compound	symmetry	theory	remark	energy of mixing from In2Ga2PAs3 and In2Ga2PSb3 in the C2 structure [meV/atom]
ordered In0.5Ga0.5P0.25Sb0.25As0.5	C2	revPBE+D3(BJ)	doubtful: it includes the strain energy of another functional's geometry	6.156